Calculated properties

With transition-state theory on r2SCAN+rVV10, we obtain for the reaction O-[C2H5]* + MoO2Cl2 → O-MoO2Cl* + [C2H5]Cl at a full inhibitor layer of iodoethane (bound by EtI + H* → C2H5* + HI; 4.5 per nm²) on amorphous Al2O3 with 7.2×10¹⁴ OH/cm² (A = 1.11 nm², P = 10 Pa) (remark: not checked against measurements; from a constrained structure, not a true saddle; one patch of a glass that a learned potential made; the slab has a lower form; with estimated vibrations) a lg(A/s⁻¹) for the forward reaction of the adsorbed reactant, T = 400 °C of 13.2 and a log10(k/s⁻¹) from the adsorbed state at 400 °C of 1.8.
Calculations on the reaction [C4H11N]* + MoCl5 → [C4H11N]·MoCl5 at a full inhibitor layer of butylamine (bound by BuNH2 → C4H11N*; 1.7 per nm²) on amorphous Si3N4 surface with 4.3 NH2 nm⁻² and 4.3 NH nm⁻² (A = 1.16 nm², P = 10 Pa) with transition-state theory on r2SCAN+rVV10 (remark: not checked against measurements; an unconfirmed saddle; its edge-sharing tetrahedra may be unusually reactive; one patch of a glass that a learned potential made; the slab has a lower form; with estimated vibrations) yield a lg(A/s⁻¹) for the forward reaction of the adsorbed reactant, T = 400 °C of 13.2 and a log10(k/s⁻¹) from the adsorbed state at 400 °C of 1.6.
Calculations on the reaction O-H* + Mo(C6H6)2 → O-Mo(C6H6)(C6H6·H)* on amorphous HfO2 with 6.7×10¹⁴ OH/cm² (A = 1.19 nm², P = 10 Pa) with transition-state theory on r2SCAN+rVV10 (remark: this method missed its lab check on sticking probabilities; a lower path may exist; one patch of a glass that a learned potential made; with estimated vibrations) yield a lg(A/s⁻¹) for the forward reaction of the adsorbed reactant, T = 250 °C of 12.7 and a log10(k/s⁻¹) from the adsorbed state at 250 °C of -2.9.
With transition-state theory on r2SCAN+rVV10, we obtain for the reaction aniline → NHPh* + H* (by N-H scission) on amorphous Ta2O5 with 4.7×10¹⁴ OH/cm² (A = 1.27 nm², P = 10 Pa) (remark: this method missed its lab check on sticking probabilities; one patch of a glass that a learned potential made; the slab has a lower form; with estimated vibrations) a lg(A/s⁻¹) for the forward reaction of the adsorbed reactant, T = 250 °C of 12.6 and a log10(k/s⁻¹) from the adsorbed state at 250 °C of 0.4.
Calculations on the reaction MoO2Cl2 → MoOCl2* + O* at a full inhibitor layer of acetic acid (bound by AcOH → C2H3O2* + ½ H2; 7.4 per nm²) on W (110), bare (A = 1.48 nm², P = 10 Pa) with transition-state theory on r2SCAN+rVV10 (remark: not checked against measurements; from a constrained structure, not a true saddle; the adsorbed precursor is ionized, so this holds only at about one per cell; the inhibitors move aside, over an unknown barrier; the top may be a constrained point on the way into the layer; with estimated vibrations) yield a lg(A/s⁻¹) for the forward reaction of the adsorbed reactant, T = 400 °C of 12.0 and a log10(k/s⁻¹) from the adsorbed state at 400 °C of -5.2.
With transition-state theory on r2SCAN+rVV10, we obtain for the reaction [C4H7O2]* + Hf(NMe2)4 → NMe2* + [C4H7O2]Hf(NMe2)3 (Hf(NMe2)4 = tetrakis(dimethylamido)hafnium) at a full inhibitor layer of butanoic acid (bound by nPrCOOH + OH* → C4H7O2* + H2O; 3.4 per nm²) on amorphous SiO2 with 4.1 OH per nm² (1.45 nm² cell, gas at 10 Pa) (remark: not checked against measurements; an unconfirmed saddle; one patch of a glass that a learned potential made; the slab has a lower form; with estimated vibrations) a lg(A/s⁻¹) for the forward reaction of the adsorbed reactant, T = 250 °C of 10.1 and a log10(k/s⁻¹) from the adsorbed state at 250 °C of -3.9.
Calculations on the reaction Ru(EtCp)(dmpd) → Ru(EtCp)* + dmpd* (Ru(EtCp)(dmpd) = (2,4-dimethylpentadienyl)(ethylcyclopentadienyl)ruthenium) at a full inhibitor layer of butylphosphonic acid (bound by BuPO3H2 → PC4H10O3* + ½ H2; 5.6 per nm²) on TiN (100), bare (A = 1.78 nm², P = 10 Pa) with transition-state theory on r2SCAN+rVV10 (remark: not checked against measurements; a structure isn't fully relaxed; a surface atom is drawn up, over an unknown barrier; from a constrained structure, not a true saddle; its electronic state is in doubt; with estimated vibrations) yield a lg(A/s⁻¹) for the forward reaction of the adsorbed reactant, T = 250 °C of 13.6 and a log10(k/s⁻¹) from the adsorbed state at 250 °C of -91.9.
With transition-state theory on r2SCAN+rVV10, we obtain for the reaction O-[C6H11]* + MoCl5 → O-MoCl4* + [C6H11]Cl at a full inhibitor layer of 3-hexyne (bound by hexyne + H* → C6H11*; 2.7 per nm²), less one molecule per cell, on amorphous TiO2 with 4.1×10¹⁴ OH/cm² (A = 1.46 nm², P = 10 Pa) (remark: not checked against measurements; an unconfirmed saddle; one patch of a glass that a learned potential made; with estimated vibrations) a lg(A/s⁻¹) for the forward reaction of the adsorbed reactant, T = 400 °C of 11.6 and a log10(k/s⁻¹) from the adsorbed state at 400 °C of -0.1.
Calculations on the reaction SiMe2(nBu)(NMe2) → SiMe2(nBu)* + NMe2* (SiMe2(nBu)(NMe2) = butyl(dimethylamino)dimethylsilane) on Cu (111), bare (A = 1.48 nm², P = 10 Pa) with transition-state theory on r2SCAN+rVV10 (remark: this method missed its lab check on sticking probabilities; with estimated vibrations) yield a lg(A/s⁻¹) for the forward reaction of the adsorbed reactant, T = 250 °C of 12.0 and a log10(k/s⁻¹) from the adsorbed state at 250 °C of -5.4.
With transition-state theory on r2SCAN+rVV10, we obtain for the reaction [C4H9S]* + Mo(PhEt)2 → [C4H9S]Mo(PhEt)* + PhEt (Mo(PhEt)2 = bis(ethylbenzene)molybdenum) at a full inhibitor layer of butanethiol (bound by BuSH → C4H9S* + ½ H2; 5.9 per nm²) on Mo (110), bare (A = 1.54 nm², P = 10 Pa) (remark: not checked against measurements; from a constrained structure, not a true saddle; its electronic state is in doubt; with estimated vibrations) a lg(A/s⁻¹) for the forward reaction of the adsorbed reactant, T = 250 °C of 12.5 and a log10(k/s⁻¹) from the adsorbed state at 250 °C of -63.6.
Calculations on the reaction O-[C3H9Si]* + MoO2Cl2 → O-MoOCl2(O[C3H9Si])* at a full inhibitor layer of (dimethylamino)trimethylsilane (bound by SiMe3(NMe2) + H* → SiC3H9* + C2H7N; 2.7 per nm²), less one molecule per cell, on amorphous WO3 with 4.1 OH per nm² (a model of tungsten's native oxide) (1.46 nm² cell, gas at 10 Pa) with transition-state theory on r2SCAN+rVV10 (remark: not checked against measurements; one patch of a glass that a learned potential made; with estimated vibrations) yield a lg(A/s⁻¹) for the forward reaction of the adsorbed reactant, T = 400 °C of 12.3 and a log10(k/s⁻¹) from the adsorbed state at 400 °C of 0.4.
With transition-state theory on r2SCAN+rVV10, we obtain for the reaction SiCl4 → SiCl3* + Cl* (opening one of the surface's Si-Si bonds) on H-passivated Si(100)-2×1 with each dimer atom bonded to one H (A = 1.18 nm², P = 10 Pa) (remark: this method missed its lab check on sticking probabilities; other bonds change too; with estimated vibrations) a lg(A/s⁻¹) for the forward reaction of the adsorbed reactant, T = 250 °C of 12.0 and a log10(k/s⁻¹) from the adsorbed state at 250 °C of -8.2.
Calculations on the reaction [C5H7N2]* + Ru(tmm)(CO)3 → [C5H7N2]Ru(tmm)(CO)2* + CO (Ru(tmm)(CO)3 = tricarbonyl(trimethylenemethane)ruthenium) at a full inhibitor layer of 1,3-dimethylimidazol-2-ylidene (bound by IMe → C5H7N2* + ½ H2; 3.8 per nm²), less one molecule per cell, on Ru (0001), bare (A = 1.57 nm², P = 10 Pa) with transition-state theory on r2SCAN+rVV10 (remark: not checked against measurements; from a constrained structure, not a true saddle; the top may be a constrained point on the way into the layer; with estimated vibrations) yield a lg(A/s⁻¹) for the forward reaction of the adsorbed reactant, T = 250 °C of 12.5 and a log10(k/s⁻¹) from the adsorbed state at 250 °C of -1.7.
With transition-state theory on r2SCAN+rVV10, we obtain for the reaction [C2H5O]* + Ru(EtCp)2 → EtCp* + [C2H5O]Ru(EtCp) (Ru(EtCp)2 = bis(ethylcyclopentadienyl)ruthenium) at a full inhibitor layer of ethanol (bound by EtOH → C2H5O* + ½ H2; 5.4 per nm²) on Co (0001), bare (A = 1.47 nm², P = 10 Pa) (remark: not checked against measurements; a higher saddle may lie on the way; an inhibitor lifts off the surface, over an unknown barrier; an unconfirmed saddle; with estimated vibrations) a lg(A/s⁻¹) for the forward reaction of the adsorbed reactant, T = 250 °C of 13.1 and a log10(k/s⁻¹) from the adsorbed state at 250 °C of -19.6.
Calculations on the reaction N-H* + HfCp(NMe2)3 → N-Hf(NMe2)3* + CpH (HfCp(NMe2)3 = (cyclopentadienyl)tris(dimethylamido)hafnium) on AlN(0001), with NH2 on three in four of the top Al atoms and NH3 on the rest (1.00 nm² cell, gas at 10 Pa) with transition-state theory on r2SCAN+rVV10 (remark: this method missed its lab check on sticking probabilities; a lower path may exist; the polar slab has an unscreened field; with estimated vibrations) yield a lg(A/s⁻¹) for the forward reaction of the adsorbed reactant, T = 250 °C of 11.0 and a log10(k/s⁻¹) from the adsorbed state at 250 °C of -19.3.
Calculations on the reaction O-H* + MoCl5 → O-MoCl4* + HCl at a full inhibitor layer of trimethoxy(propyl)silane (bound by Si(nPr)(OMe)3 + H* → SiC5H13O2* + CH4O; 2.3 per nm²) on hydroxylated monoclinic ZrO2(-111), with 4.5 bridging OH per nm² (1.33 nm² cell, gas at 10 Pa) with transition-state theory on r2SCAN+rVV10 (remark: not checked against measurements; a higher saddle may lie on the way; from a constrained structure, not a true saddle; with estimated vibrations) yield a lg(A/s⁻¹) for the forward reaction of the adsorbed reactant, T = 400 °C of 12.4 and a log10(k/s⁻¹) from the adsorbed state at 400 °C of -8.6.
Calculations on the reaction N-H* + GeH4 → N-GeH3* + H2 on a-Si2N2O (NH2: 1.7 nm⁻², OH: 3.4 nm⁻², NH: 3.4 nm⁻²) (A = 1.18 nm², P = 10 Pa) with transition-state theory on r2SCAN+rVV10 (remark: this method missed its lab check on sticking probabilities; its edge-sharing tetrahedra may be unusually reactive; one patch of a glass that a learned potential made; the slab has a lower form; with estimated vibrations) yield a lg(A/s⁻¹) for the forward reaction of the adsorbed reactant, T = 250 °C of 10.8 and a log10(k/s⁻¹) from the adsorbed state at 250 °C of -6.4.